Computed values

[DFT-r2SCAN] Hg2Cd2S3Se (P3m1): CBM effective mass = 0.05 m_e
[HISS] rhombohedral ScSbCo2O6 (R3) (remark: not the ground state): CBM effective mass = 0.64 m_e
[rMGGAC] Cs2ZrBr3Cl3 (P1) (remark: doubtful): CBM effective mass = 2.60 m_e
[HSE06+D3(BJ)] HfSn2S5Se (P3m1): CBM effective mass = 0.51 m_e
[MS0] Pb2HfZrO6 (P1): CBM effective mass = 0.35 m_e
[DFT-r2SCAN] ZrSn3S6Se2 (R-3m): CBM effective mass = 0.42 m_e
[DFT-r2SCAN] rhombohedral SnGeSeTe (R3m): CBM effective mass = 0.23 m_e
[r2SCAN+rVV10] tetragonal K2CaCdP2 (potassium calcium cadmium phosphide) (P-4m2): CBM effective mass = 0.17 m_e
[DFT-r2SCAN] AgBSe2 (Cc): CBM effective mass = 0.64 m_e
[r2SCAN-L] tetragonal CaMgGe (calcium magnesium germanide) (P4/nmm) (remark: doubtful: the gap is so narrow that the bands may be inverted): CBM effective mass = 0.51 m_e
[DFT-PBEsol] Ag2CdSiTe4 (I-42m) (remark: doubtful: the gap is so narrow that the bands may be inverted): CBM effective mass = 0.04 m_e
[DFT (LDA)] tetragonal Li2InBS4 (I-4): CBM effective mass = 0.38 m_e
[DFT-PBEsol] tetragonal NaCu2PSe4 (I-42m): CBM effective mass = 0.14 m_e
[DFT-r2SCAN] rhombohedral NaLi2Sb (sodium lithium antimonide) (R3m): CBM effective mass = 0.20 m_e
[DFT-PBEsol] rhombohedral Zn2BiSbO6 (R-3): CBM effective mass = 0.34 m_e
[AK13] monoclinic AlGa3GeAs2Se (Cm): CBM effective mass = 0.12 m_e